{"formula": "Y6Se5", "sg": "C2/m, No. 12", "case": "(001) facet, top layer 2 Se, then 3 Y", "xc": "r²SCAN+rVV10", "work function φ [eV]": 4.67}
{"formula": "Cu2SiS3", "sg": "Cmc21, No. 36", "case": "V_S, site 8b at 0.16 0.18 0.38", "xc": "DD-RSH-CAM", "remark": "further charges may be stable", "zero-phonon energy for hole capture at a centre of charge -1 [eV]": 2.23, "structural relaxation energy after a defect of charge -1 captures a hole [eV]": 0.67, "mean phonon energy ħω for hole capture at q = -1 [meV]": 28, "classical hole capture barrier (q = -1) [eV]": 0.90, "free-to-bound emission peak (radiative hole capture, initial q = -1) [eV]": 1.56, "full width at half maximum of the emission band at room temperature for hole capture at charge -1 [eV]": 0.46}
{"formula": "Y2Pt", "sg": "Pnma", "case": "neutral Y vacancy, site 4c at 0.01 0.25 0.17, Y-rich", "xc": "DFT-r2SCAN", "defect formation energy [eV]": 1.85}
{"formula": "Hf2Al4C5", "sg": "R-3m, No. 166", "case": "(10-11) facet, top layer half a layer of Hf, then C", "xc": "DFT-r2SCAN", "work function φ [eV]": 4.12}